{"formula": "Pb₆MgSe₇", "sg": "I4/mmm", "case": "same cell size and shape as Pb₆CdSe₇", "xc": "HSE06", "calculated minimum direct band gap [eV]": 1.085}
{"formula": "CsBiF4", "sg": "P4/mmm", "xc": "LDA", "remark": "doubtful", "orientationally averaged effective hole mass (harmonic average) [m_0]": 3.836}
{"formula": "Ir₂PtNiAl₂", "sg": "P4mm", "xc": "r2SCAN", "lowest ω_opt(Γ) (< 0 if imaginary) [cm-1]": 85.25}
{"formula": "YAu₂Si₂", "sg": "I4/mmm", "xc": "PBEsol", "average volume per atom [Å³ per atom]": 18.0}